Mn2AlC2 (Cmmm), on the lattice of Mn2AlB2 | DFT-PBE | mean nearest-neighbor separation 1.998 Å | mean bond length between the C site and its 2 nearest neighbours 1.743 Å
Ga4As (P-43m, no. 215), at the lattice parameters of Ga4P | rev-vdW-DF2 | mean nearest-neighbor separation 2.462 Å | mean bond length between the As site and its 4 nearest neighbours 2.462 Å